{"formula": "Ti2AlN", "sg": "P63/mmc", "case": "one F atom captured by the Al monovacancy, F in 3-fold Ti coordination", "xc": "DFT-r2SCAN", "energy quantum of the softest of the three localised fluorine vibrations with the host held fixed [meV]": 42, "F LVM energy (middle of 3 modes, fixed host) [meV]": 42, "ħω_max of the three F modes (fixed host) [meV]": 46}
{"formula": "W2C", "sg": "P-31m", "case": "F trapped at a vacancy of C, the lowest of the inequivalent C sites, F next to 6 W and 1 C", "xc": "DFT-r2SCAN", "energy quantum of the softest of the three localised fluorine vibrations with the host held fixed [meV]": 33, "F LVM energy (middle of 3 modes, fixed host) [meV]": 35, "ħω_max of the three F modes (fixed host) [meV]": 35}
{"formula": "NiSi2", "sg": "Fm-3m", "case": "F interstitial (F_i), F at its preferred site, with 8 Si and 6 Ni in its coordination shell", "xc": "DFT-r2SCAN", "energy quantum of the softest of the three localised fluorine vibrations with the host held fixed [meV]": 26, "F LVM energy (middle of 3 modes, fixed host) [meV]": 26, "ħω_max of the three F modes (fixed host) [meV]": 26}